Calculated properties

| crystal | space group | system | theory | remark | result |
|---|---|---|---|---|---|
| tetragonal ScSbSe | P4/nmm | dilute Ge impurity | DFT-r2SCAN | it replaces Se; with a chemical potential of -1.79 eV for the replaced atom | heat of solution with respect to the pure elemental solute 0.25 eV |
| K2S2O8 | P-1 | (001) surface, ending in O over O and K | DFT-r2SCAN | - | calculated surface gap 4.63 eV |